First-principles data

DD-RSH-CAM predicts that K2PbHfSe4 in P2/m has a calculated largest gap near EF of 1.459 eV and a calculated energy separation between the highest filled and lowest empty states of 1.459 eV.